compound & space group & system & method & spin polarization near the Fermi level [%] \\
\hline
Co₅USi₃ & #123 & (001) biaxial strain, ε∥ = +2.25%, ε⊥ = 0 & HSE06 & -3.77 \\